We ran ωB97X-D3(BJ) on the product-side complex of the gas-phase protolysis MoF6 + CH3C(O)OH = Mo(CH3C(O)O)F5 + HF (spin singlet) and found that its r(Mo–F) of the scissile bond is 4.05 Å, its Mo-F Mayer bond order (bond broken by the reaction) is 0.00, its r(H–O) of the scissile bond is 3.03 Å, its H-O Mayer bond order (bond broken by the reaction) is 0.00, its r_Mo–O (bond formed during the reaction) is 2.12 Å and its Mayer bond order of the new Mo–O bond made by the reaction is 1.37.